crystal  symmetry  case  method  remark  defect formation enthalpy ΔH_f [eV]
PdAgCu4Sn2  Pm  neutral V_{Cu} (site 3 of 4), 32-atom simulation cell, with respect to the elemental phases  optPBE-vdW  doubtful: it includes the strain energy of another functional's geometry  0.04
CeNi2Si2  I4/mmm  neutral V_{Ce}, 25-atom simulation cell, with respect to the elemental phases  PBEsol  -  4.85